Compound; Symmetry; Functional; Conduction-band Fröhlich electron–phonon coupling constant; Stabilisation energy of the electron polaron [meV]; Polaron effective mass m*p (electron) [m₀]; Hole Fröhlich coupling constant; Hole polaron binding energy [meV]; Hole effective mass including the polaron correction [m₀]
cubic Tb3Au3Sb4; I-43d; DFT (r2SCAN); 0.188; 2.4; 0.28; 0.347; 4.4; 0.91